Simulation summary

- Al₄GaCuO₈ in #216, neutral missing oxygen atom (next to 3 Al and 1 Cu), 28-atom cell, μi = μi(pure element): MACE-MPA-0 (machine-learned potential) defect formation energy 5.54 eV
- Pb₆S₅Se in #164, neutral missing sulfur atom (site 3 of 3), 36-atom cell, μi = μi(pure element): r²SCAN (remark: doubtful: it includes the strain energy of another functional's geometry) defect formation energy 2.36 eV
- NaSbSeTe in #31, nanosheet, 2L: PBE+D3(BJ) calculated smallest direct gap 0.222 eV
- Sn₂Li₅ in #166, (0001) facet, 13.2 Å thick layer: PBE surface energy 0.73 J/m²
- CdI2-type HfS₂, nanosheet, layer number N = 1: PET-OMat-S+D3(BJ) (machine-learned potential) cleavage energy 0.40 J/m²
- ZnTe, neutral zinc-on-tellurium antisite defect, 32-atom host supercell, Te-rich regime: MACE-MPA-0 (machine-learned potential) defect formation energy 3.73 eV
- Al₂InSb₃ in #156, (11-20) facet, 6.7 Å thick layer: PBEsol+D3 calculated smallest direct gap 0.384 eV
- Fe₃Ge in #221, (111) facet, 10.5 Å thick layer: WC (remark: doubtful: it includes the strain energy of another functional's geometry) surface energy 1.85 J/m²
- TaNbN2 in Imm2, (100) surface, 7.3 Å film: PBEsol density of states within about 0.2 eV of the Fermi level 0.525 states/eV per atom
- ordered MoSSe₀.₅Te₀.₅ in #156, phosphorus incorporated on the sulfur sublattice (site 2 of 2), 1 out of 8: PBE+D3(BJ) substitution energy 1.45 eV
- 2H-WS₂ in #194, arsenic incorporated on the sulfur sublattice, 1-in-16 doping, with +3% equibiaxial strain parallel to (0001): LDA substitution energy 1.93 eV
- Li₄PH in #88: vdW-DF2 hole mass (harmonic mean over directions) 1.319 m_e, shear modulus (Hill average) 19.19 GPa, Young's modulus (Hill average) 47.22 GPa, elastic constant C11 44.95 GPa, elastic constant C12 20.97 GPa, elastic constant C13 15.04 GPa
- low quartz (SiO₂), (0001) facet, 9.2 Å thick layer: LDA electron affinity 5.12 eV [lab value: SiO2 (phase not stated): electron affinity = 0.9 eV]
- Ru₃Al₂Zr in #164: PBEsol density of states within about 0.4 eV of the Fermi level 0.600 states/eV per atom, shear modulus (Hill average) 95.95 GPa, Young's modulus (Hill average) 249.8 GPa, highest zone-centre vibration of the computed cell 318.2 cm⁻¹, Drude plasma energy (mean over directions) 4.475 eV, Drude plasma energy (in the basal plane) 4.610 eV
- GaInBP₃ in #156: PW91 (remark: doubtful: the gap is so narrow that the bands may be inverted) mean electron mass 0.14 electron masses
- ordered Zn₀.₇₅Cd₀.₂₅S₀.₅Se₀.₂₅Te₀.₂₅ in #8: LDA (remark: doubtful: it includes the strain energy of another functional's geometry) energy of mixing from Cd4S2SeTe and Zn4S2SeTe in the Pm structure 15.00 meV/atom